Calculations on wurtzite ZnS (P63mc) (+2.4% uniaxial strain along [11-20], other dimensions held) with DFT-HSE06 yield a theoretical band gap of 3.17 eV. Experiment gives unstrained ZnS (2H, P63mc) a band gap of 3.91 eV (2 K, gap at Gamma). With DD-r²SCANH+SOC, we obtain for Zn6HgS6Se (R3m) a theoretical band gap of 2.27 eV.